Calculated properties

aluminum (Al) (space group Fm-3m), decohesion at a (111) layer of beryllium atoms substituting for aluminum, 3.63 Be per nm² or 1 per 4 primitive cells of the plane, neutral cell, cut between atomic planes 2.30 Å apart by r2SCAN (remark: not checked against measurements) => relaxed work of separation (both faces together) 1.991 J/m²
cobalt (Co) (space group P6_3/mmc), decohesion at a (0001) layer of silicon atoms substituting for cobalt, 4.78 Si per nm² or 1 per 4 primitive cells of the plane, neutral cell, cut between atomic planes 1.98 Å apart by PBEsol (remark: not checked against measurements) => relaxed work of separation (both faces together) 4.69 J/m²